Pd5Al (space group P-62m) / r2SCAN meta-GGA / reflectance at 450 nm: 58 % / reflectance at 550 nm: 61 % / reflectance at 633 nm: 63 % / reflectance at 650 nm: 64 %
Ba2LaFeO6 (space group Fm-3m) / r2SCAN+U shifted to the HSE06 gap / 589 nm absorption coefficient due to k-conserving transitions: 0.00 per μm / maximum theoretical PV efficiency for a 0.5-micrometer-thick absorber (direct absorption only): 8.5 %
PuHCl5 (space group C2/c) / r2SCAN+rVV10 / magnetization M: 0.57 Bohr magnetons per atom
Nb2RhPt9 (space group P4/mmm) / r2SCAN meta-GGA / Rh-projected spin moment magnitude from a calculation with spin-orbit coupling: 0.58 Bohr magnetons